Calculated properties

- tetragonal HfSiO4 (I4_1/amd, #141), complex of phosphorus on the silicon site and a silicon-on-hafnium antisite defect, charge +1, atom: P with 4 O at 1.51 to 1.56 Å, part of the defect: r2SCAN ΔSCF (remark: such values missed their lab check, which had only other elements) core-level P 2p binding-energy shift (relative to P on Si's site at charge +1) -0.59 eV, initial-state part of the P 2p shift (relative to P on Si's site at charge +1) -0.61 eV, final-state (screening) part of the P 2p shift (relative to P on Si's site at charge +1) 0.02 eV
- InP, complex of nitrogen on the phosphorus site and silicon on the indium site, charge +1, atom: P with 1 Si at 2.34 Å and 3 In at 2.61 to 2.66 Å, 2.3 Å from the defect: HSE06 ΔSCF on r2SCAN geometries (remark: such values missed their lab check, which had only other elements; one k-point can split like atoms by about 0.3 eV) core-level P 2p binding-energy shift (relative to the perfect crystal) 0.58 eV
- sinoite (Si2N2O), complex of phosphorus on the silicon site and phosphorus on the silicon site, charge -2, atom: P with 3 N at 1.53 to 1.70 Å and 1 O at 1.60 Å, part of the defect: PBEsol ΔSCF on r2SCAN geometries (remark: such values missed their lab check, which had only other elements) core-level P 2p binding-energy shift (relative to P on Si's site at charge +1) -2.83 eV